First-principles data

When the band of the bend of OH bonded to La (one mode per cell) at the reacting site before the step La-O-H* + HfCl4 → La-O-HfCl3* + HCl (earlier: LaCp3 binds at O-H and loses Cp as CpH, then H2O replaces the grafted group's Cp with OH, releasing CpH (twice)) on hydroxylated α-cristobalite SiO2(101) (single silanols, 4.9 OH/nm²) (cell covering 1.6 square nanometres) is calculated with rev-vdW-DF2 (remark: such values missed their lab check in r2SCAN+rVV10; other bonds also changed, which the equation doesn't show; less sure, as it couples to atoms that were held), the ω_harm is 334 cm-1.
We ran HSE06 at r2SCAN's lattice on the Ti–H complex (Ti_Hf–H_i) in ferroelectric orthorhombic HfO2 (charge 0, C1 symmetry, local vibrational mode: the 3rd highest of 3, a bend or wag of H across its bond to O) (remark: may lie within the host's longitudinal optical band) and found that its harmonic vibrational wavenumber is 809 cm-1.